Calculated properties

r2SCAN+rVV10 predicts that a surface Al atom (bonded to F and 3 O; 1.6 Å below the adsorbate-free surface's top heavy atom) beside intact adsorbed AlMe2Cl on non-crystalline Al2O3 carrying 7.2 fluorine atoms per nm² of surface (θ = 0.90 nm⁻²) (remark: one small patch, and a learned potential made the glass; the surface is metastable, as it has a lower form; a bond of the surface opens) has a d_Al-F of 1.65 Å, a shortest Al-O bond distance of 1.76 Å and a distance from Al to its farthest bonded O neighbor of 1.85 Å.